Simulation summary

Compound; Space group; Case; Functional; Remark; Result
α-N; Pa-3; no spin; r2SCAN; -; volume per atom 24 Å^3/atom
LiBa₄GaSb₄; I222; -; r²SCAN+rVV10; -; E_form -1.1 eV atom⁻¹
Nb5Ga3; I4/mcm; -; PBEsol; -; "theoretical density 8.50 g/cm3; E_compound − E_competing phases 8 meV atom⁻¹; D(EF) 0.59 per eV per atom"
bismuth indate; Pnma; -; r2SCAN; -; total magnetic moment per atom 0.0 Bohr magnetons per atom
Co3Ni2Pd2Cu5; P4/nmm; -; r2SCAN; the magnetic order is undecided; total magnetic moment per atom 0.6 Bohr magnetons per atom
Ti₃Si; P4₂/n; -; PBEsol; -; "theoretical density 4.50 g/cm3; E_compound − E_competing phases 27 meV atom⁻¹; D(EF) 1.10 per eV per atom"
Mo2O3; R-3c; -; a learned potential; -; ΔE from this crystal to the lowest-energy alternative found by structure search (both optimized with a machine-learned interatomic potential) 10 meV atom⁻¹
Y12Fe2Ni2CuPb; Immm; -; r2SCAN; -; "theoretical density 5.67 g/cm3; E_compound − E_competing phases 20 meV atom⁻¹; atomisation energy per atom 4.37 eV atom⁻¹; D(EF) 0.63 per eV per atom"
Be₁₅Al₄O₂₁; Cm; gap: HSE06, wavelength: 150, thickness: 500; r²SCAN with independent particles and HSE06's gap, at long wavelengths; -; "index of refraction n(λ → ∞) at the independent-particle level 1.68; IPA birefringence Δn(0) in the static limit 0.004"
Mg3MnO4; R-3m; -; HSE06; -; computed band gap 4.2 eV
TaMn₇Ni₈As₈; F-43m; -; r2SCAN; -; "maximum local moment m_max 3.85 μB; μ0M 0.97 T; absolute spin polarisation at the Fermi level 100 %; energy by which FM order is favored over the best competing order 60 meV per magnetic atom"
V₇CrGa₄N₄; Pm; -; PBEsol+DMFT at 600 K; -; relative DMFT spectral weight of the magnetic ions at the poorer gap edge (taken as 0 for no gap or a gap set by a wide band) 0.00 %